Computed values

formula	space group	case	functional	remark	electronic density of states near the Fermi level (within about 0.4 eV) [states/eV per atom]
1T-TaS₂	-	Ru(Ta) defect, with 11.1% ruthenium	r2SCAN+rVV10	-	0.375
Zr₄InN₂	Cmcm, No. 63	Cd(In) defect, 1-in-4 replacement	DFT (PBEsol)	doubtful: it relaxed to a cell whose proportions differ from the given one's by over 8%	0.390